Computed values

PBEsol predicts that Hf3Zr2TaN6 (space group No. 156) has a near-Fermi-level density of states (DOS, window half-width ≈ 0.4 eV) of 0.278 states/eV per atom. PBEsol predicts that Sn substituting for Al (site 2 of 3) in La2PtCu3Al4 (space group C222) (1 in 12) has a near-Fermi-level density of states (DOS, window half-width ≈ 0.4 eV) of 0.617 states/eV per atom. AM05 predicts that In_Zn (next to 4 Ag and 8 Zn) in Ag4Zn5 (space group No. 139) (substituted fraction x = 1/15) has a near-Fermi-level density of states (DOS, window half-width ≈ 0.4 eV) of 0.233 states/eV per atom. LDA predicts that S_C in Zr3AlC2 MAX phase (space group No. 194) (substituted fraction x = 1/12) has a near-Fermi-level density of states (DOS, window half-width ≈ 0.4 eV) of 0.320 states/eV per atom. BEEF-vdW predicts that Ir substituting for Co in MnCoGa2 (space group P4/mmm) (1 in 8) has a near-Fermi-level density of states (DOS, window half-width ≈ 0.4 eV) of 0.548 states/eV per atom, a spin polarization ratio near the Fermi energy of -21.13 %, a total spin moment per cell of 19.67 Bohr magnetons and a largest local magnetic moment (spin contribution) of 2.806 Bohr magnetons. optB88-vdW predicts that NbWS2Se2 (space group C2/m) has a near-Fermi-level density of states (DOS, window half-width ≈ 0.4 eV) of 0.521 states/eV per atom. PBEsol predicts that Sc3Ru2Ni (space group P4/mmm) has a near-Fermi-level density of states (DOS, window half-width ≈ 0.4 eV) of 0.548 states/eV per atom. r²SCAN+rVV10 gives a neutral Ag vacancy (next to 6 Ag and 8 Sc) in Sc3CoAg2 (space group Cmmm) (36-atom cell) a near-Fermi-level density of states (DOS, window half-width ≈ 0.4 eV) of 0.737 states/eV per atom. BEEF-vdW gives Vac_Au^{0} in BaAuIn2Ge (space group No. 107) (simulation box of 25 atoms) a near-Fermi-level density of states (DOS, window half-width ≈ 0.4 eV) of 0.398 states/eV per atom. r2SCAN gives H_i^{0} in Zr5S2 (space group No. 2) (simulation box of 28 atoms) a near-Fermi-level density of states (DOS, window half-width ≈ 0.4 eV) of 0.618 states/eV per atom. HISS gives Sn_Ni in D019 Ni3In (substituted fraction x = 1/18) a near-Fermi-level density of states (DOS, window half-width ≈ 0.4 eV) of 0.277 states/eV per atom, a spin polarization ratio near the Fermi energy of -11.06 % and a largest local magnetic moment (spin contribution) of 0.959 Bohr magnetons. PBEsol gives Cd_Mg (next to 12 Co, 3 Mg and 1 Nb) in Mg3NbCo8 (space group No. 156) (substituted fraction x = 1/9) a near-Fermi-level density of states (DOS, window half-width ≈ 0.4 eV) of 1.170 states/eV per atom, a spin polarization ratio near the Fermi energy of -39.87 %, a total spin moment per cell of 24.3 Bohr magnetons and a largest local magnetic moment (spin contribution) of 1.313 Bohr magnetons. HSE06 gives L12 ScIr3 (space group No. 221) a near-Fermi-level density of states (DOS, window half-width ≈ 0.4 eV) of 0.724 states/eV per atom. vdW-DF2 gives TaNb14Sn (space group No. 123) a near-Fermi-level density of states (DOS, window half-width ≈ 0.4 eV) of 1.167 states/eV per atom. PBEsol gives Vac_Ru^{0} in Ru2O5 (space group No. 12) (simulation box of 28 atoms) a near-Fermi-level density of states (DOS, window half-width ≈ 0.4 eV) of 0.570 states/eV per atom. BLYP gives delta′-Ti2N (space group I41/amd) a near-Fermi-level density of states (DOS, window half-width ≈ 0.4 eV) of 0.511 states/eV per atom.